* CH3 adsorbed on Al-terminated θ-CuAl2(001) precovered with 6.8 CH3 per nm², surface cell area 1.46 nm²: rev-vdW-DF2 (remark: the surface itself rearranges) shortest C–Al bond length between adsorbate and surface 2.00 Å, longest C-H bond length in the adsorbate 1.10 Å
* Al-terminated RuAl(100) slab with adsorbed cyclo[CH<sub>2</sub>CH<sub>2</sub>CHCHCH]: rev-vdW-DF2 shortest C–Al bond length between adsorbate and surface 2.23 Å, longest C–C bond in the adsorbed species 1.56 Å
* C<sub>2</sub>H<sub>2</sub> precursor or reactant on an unpassivated α-Al<sub>2</sub>O<sub>3</sub>(0001) surface, adsorbed without dissociation, 0.73/nm²: r2SCAN+rVV10 shortest bond from adsorbate C to surface Al 1.92 Å, shortest bond from adsorbate C to surface O 1.46 Å, largest change in C-C bond length on adsorption 0.125 Å, largest Δr(C–H) upon adsorption 0.017 Å
* CHCC surface species on an Al<sub>3</sub>Ti(110) slab with aluminum termination: rev-vdW-DF2 shortest C–Al bond length between adsorbate and surface 1.98 Å, shortest C–Ti bond length between adsorbate and surface 2.20 Å, longest C–C bond in the adsorbed species 1.39 Å, C-H bond length of the adsorbed species 1.10 Å
* CCN adsorbed on the Al/Sc-terminated Al<sub>3</sub>Sc(111) surface: rev-vdW-DF2 shortest C–Al bond length between adsorbate and surface 2.08 Å, shortest C–Sc bond length between adsorbate and surface 2.28 Å, shortest N–Al bond length between adsorbate and surface 1.99 Å, shortest N–Sc bond length between adsorbate and surface 2.23 Å, internal C-C bond length of the adsorbate 1.31 Å, C-N bond length of the adsorbed species 1.26 Å
* Al(CH<sub>3</sub>CH(CH<sub>2</sub>)CH<sub>3</sub>)3Cl* on NiAl(110) with mixed Al/Ni termination: rev-vdW-DF2 shortest C–Al bond length between adsorbate and surface 2.12 Å, shortest Cl–Al bond length between adsorbate and surface 2.52 Å, longest Al-C bond length in the adsorbate 2.42 Å, longest C–C bond in the adsorbed species 1.55 Å, Al-Cl bond length of the adsorbed species 2.27 Å
* CCC adsorbed on the Al/Rh-terminated RhAl(110) surface: rev-vdW-DF2 shortest C–Al bond length between adsorbate and surface 2.02 Å, shortest C–Rh bond length between adsorbate and surface 2.15 Å, internal C-C bond length of the adsorbate 1.35 Å
* cyclo[CCHCHCHCHCH] adsorbed on Al-terminated γ-TiAl(110): rev-vdW-DF2 shortest C–Al bond length between adsorbate and surface 2.10 Å, longest C–C bond in the adsorbed species 1.42 Å